At the hybrid DFT (HSE06) level, the Al_In–Si_In complex in c-diindium trioxide (remark: the host may rearrange around Al_In–Si_In(+3)) shows an Eb (Fermi level at the host's own trapped hole's level, energy released on pairing) of 0.63 eV. At the DFT (r2SCAN) level, a (0 2 1) slab of potassium erbium bis(sulfate) (KEr(SO4)2) in P21/c, monoclinic (terminated by K (out of KS), with O, O, K, O, S (out of KS) and S beneath, from the bulk band edges) (remark: 4f levels left out) shows an ionisation energy of 7.2 eV.